Calculations on the band of the O-H stretch of OH bonded to Mo and Zn (one mode per cell) at the reacting site after the step O-H* + MoO2Cl2 → O-MoO2Cl* + HCl on ZnO(0001) (wurtzite, hydroxylated, bridging OH 5.6/nm²) (in-plane cell area of 1.1 nm²) with GGA-PBEsol (remark: not checked against measurements; the slab has an unscreened polarization field; the product may have lower forms) yield an infrared intensity (per cell, field normal to the surface) of 0.2 km/mol.

Calculations on a phosphorus–carbon defect pair (P_Si–C_Si) in beta-Si3N4 (charge 0, spin 1/2, about C1 symmetry, nucleus: Si with 4 N at 1.72 to 1.76 Å, 2.73 Å from the atom with the most spin) with HSE06 hybrid DFT (remark: the isotropic part lacks core polarization) yield a principal ²⁹Si hyperfine value (smallest in size) of -45.7 MHz, a principal ²⁹Si hyperfine value (middle in size) of -46.2 MHz and a principal ²⁹Si hyperfine value (largest in size) of -53.6 MHz.

Calculations on a surface Si atom (bonded to 3 Si, and to O of the adsorbate; 0.5 Å below the adsorbate-free surface's top heavy atom) beside intact adsorbed Mo(CO)6 on bare Si(100) slab with p(2×2) dimer buckling (at a coverage of 0.85/nm²) with r2SCAN on r2SCAN+rVV10 geometries (remark: at best metastable, as a reacted form is lower) yield a Bader charge of Si (ground state) of 0.40 e and a Bader charge of Si (with the core hole, counting its charge) of -0.51 e.

Calculations on the reaction WF5* → WF4* + F* (further dissociation; following WF6 → WF5* + F*; the grafted W is bonded to three Ru of the surface) on bare Ru(0001) (1.01 nm² cell) with RPBE//r2SCAN+rVV10 (remark: not checked against measurements) yield a reaction energy of -0.48 eV.

Calculations on polar orthorhombic (Pca21) Hf0.5Zr0.5O2 with Be on 3.12% of the cation sites and compensating vacancies on 1.56% of the O sites (stress-free, one quasi-random Zr16Hf15BeO63 cell) with GGA-PBEsol (remark: not checked against measurements) yield a mean optical permittivity of 5.23.

Calculations on CH3CC surface species on a TaSi2(10-12) slab with silicon termination with rev-vdW-DF2 (remark: this method missed its lab check) yield a formation energy (against CH4(g) and H2(g)) of 2.60 eV.

With r2SCAN meta-GGA, we obtain for molecular O2 trapped interstitially in an amorphous In/Ga/Zn oxide, In:Ga:Zn = 2:1:2 (charge -1, as a superoxide ion, with O bonded to In at 2.40 Å, In at 2.61 Å, and O bonded to Zn at 2.00 Å) (remark: a learned potential made the glass) a O-O bond length of 1.326 Å, a highest harmonic wavenumber of the defect's atoms, with the host held of 1164 cm-1 and a mean Bader charge of that O of -0.39 e.

With PBE0-D3(BJ)//ωB97X-D3(BJ), we obtain for the dipolar dissociation (DD) channel e⁻ + SOF2 → O⁻ + [SF2]⁺ + e⁻ (gas phase) (remark: not checked against measurements) a thermochemical threshold energy at 0 K of 14.04 eV.

With transition-state theory on HSE06-D3(BJ)//r2SCAN+rVV10 with a ωB97M-V cluster correction, we obtain for the reaction H* + Cl* → HCl(g) (recombinative desorption) at the two atoms of one dimer (Ge-H and Sn-Cl) on otherwise H-covered Ge(001)-2×1 (2.56 nm² cell) (remark: r2SCAN+rVV10 missed its lab check on barriers; the products lie above the transition state) a log10 of the rate constant of crossing the barrier in s⁻¹ (300 °C) of -3.7, a log10 of the rate constant of crossing the barrier in s⁻¹ (400 °C) of -1.2 and a log10 of the rate constant of crossing the barrier in s⁻¹ (500 °C) of 0.6.

Calculations on substitutional Hf on the Ni site 0.7 Å below the Ni-terminated δ-Ni2Si(100) surface (lattice constants ordered b < a < c) with rev-vdW-DF2 (remark: this method missed its lab check on pure metals; the clean slab may be magnetic) yield a substitution energy (Hf taken from solid Hf, Ni returned to ferromagnetic solid Ni) of 0.59 eV.

Calculations on the gas-phase dissociation FeH2(CO)4⁺ (rearranged) → FeH(CO)4⁺ + H with ωB97M-V//ωB97X-D3(BJ) (remark: not checked against measurements; a ground state's spin is unsure) yield a dissociation energy at 0 K of 2.91 eV.

With GGA-PBEsol, we obtain for aluminum atoms randomly occupying molybdenum lattice sites in Mo2N (space group I4_1/amd, no. 141) (c = 3.1/100 per lattice site, or 5% relative to Mo sites only) (remark: the perfect host distorts too; even the perfect host changes shape in PBEsol, so it may not keep this structure) a density of 9.37 g/cm³ and a volume change from the perfect crystal with as many sites (uncertain by 0.5 points or more) of -0.9 %.

Calculations on Ti(CH3CH(CH3)O)2N adsorbed on N/Ti-terminated TiN(100) with RPBE//rev-vdW-DF2 (remark: the same calculation in rev-vdW-DF2 missed its lab check) yield a formation energy (against Ti(s), CH4(g), H2O(g), NH3(g) and H2(g)) of 3.10 eV.

Calculations on gaseous Mo(NMe2)2⁻ (quartet, anion of: bis(dimethylamido)molybdenum) with ωB97M-V//ωB97X-D3(BJ) yield an electronic energy of the sextet relative to the quartet of 0.48 eV.

With RPBE//rev-vdW-DF2, we obtain for the reaction TaBr* + H* → Ta* + HBr* on N-terminated ε-TaN(10-11) (remark: this method puts whole depositions too far uphill) a reaction energy (each species adsorbed separately) of 3.34 eV.

With harmonic transition-state theory on RPBE//rev-vdW-DF2, we obtain for the reaction AlH(CH3)2* + CuI* → AlH(CH3)2I* + Cu* on Al-terminated θ-CuAl2(001) (remark: the surface itself rearranges) a log10 of the forward rate constant in s⁻¹ (200 °C, per site at unit coverages) of 3.4, a log10 of the forward rate constant in s⁻¹ (300 °C, per site at unit coverages) of 4.8, a log10 of the forward rate constant in s⁻¹ (400 °C, per site at unit coverages) of 5.9 and a log10 of the backward rate constant in s⁻¹ (300 °C, per site at unit coverages) of 8.0.